Relaxed structures from a DFT study of the reaction CH3CH2I* → C2H5* + I* on Mo(110) precovered with 8.9 Cl per nm²

They can include metastable forms and reference structures, such as a clean host or a free molecule. Learned potentials proposed many of the starting structures, and made any amorphous part.

A slab (Cl10Mo64), relaxed in rev-vdW-DF2 with the first 32 atoms held:
74
Lattice="10.9074 0 0 -3.6358 10.2836 0 0 0 25" pbc="T T F"
Mo 0 0 6
Mo 2.727 0 6
Mo 5.454 0 6
Mo 8.181 0 6
Mo -0.909 2.571 6
Mo 1.818 2.571 6
Mo 4.545 2.571 6
Mo 7.272 2.571 6
Mo -1.818 5.142 6
Mo 0.909 5.142 6
Mo 3.636 5.142 6
Mo 6.363 5.142 6
Mo -2.727 7.713 6
Mo 0 7.713 6
Mo 2.727 7.713 6
Mo 5.454 7.713 6
Mo 0.909 1.285 8.226
Mo 3.636 1.285 8.226
Mo 6.363 1.285 8.226
Mo 9.089 1.285 8.226
Mo 0 3.856 8.226
Mo 2.727 3.856 8.226
Mo 5.454 3.856 8.226
Mo 8.181 3.856 8.226
Mo -0.909 6.427 8.226
Mo 1.818 6.427 8.226
Mo 4.545 6.427 8.226
Mo 7.272 6.427 8.226
Mo -1.818 8.998 8.226
Mo 0.909 8.998 8.226
Mo 3.636 8.998 8.226
Mo 6.363 8.998 8.226
Mo 2.726 0.017 10.422
Mo 5.452 0.002 10.399
Mo 1.831 2.562 10.414
Mo 4.529 2.566 10.422
Mo 7.267 2.575 10.43
Mo 6.348 5.142 10.423
Mo 9.078 5.15 10.431
Mo -2.732 7.727 10.423
Mo -0.006 7.716 10.43
Mo 10.9 0 10.49
Mo 9.999 2.565 10.498
Mo 0.915 5.144 10.498
Mo 3.634 5.149 10.491
Mo 5.456 7.711 10.528
Mo 2.749 7.698 10.553
Mo 4.567 10.268 10.553
Mo 3.661 1.268 12.536
Mo 5.487 3.866 12.504
Mo -1.816 8.965 12.503
Mo 6.278 1.311 12.639
Mo 9.077 1.322 12.633
Mo 0.08 3.8 12.59
Mo 8.228 3.919 12.648
Mo -0.95 6.363 12.646
Mo 1.78 6.427 12.633
Mo 7.26 6.437 12.596
Mo 0.858 9.07 12.639
Mo 0.912 1.342 12.704
Mo 2.674 3.835 12.703
Mo 3.594 9.028 12.654
Mo 4.575 6.378 12.87
Mo 6.42 8.989 12.872
Cl 7.682 2.263 14.515
Cl 0.428 7.43 14.515
Cl 10.393 0.609 14.625
Cl 2.624 2.002 14.614
Cl -1.078 4.619 14.604
Cl 6.077 5.195 14.574
Cl 2.893 5.424 14.624
Cl 8.035 7.966 14.574
Cl 2.178 10.03 14.585
Cl 4.779 8.191 14.663
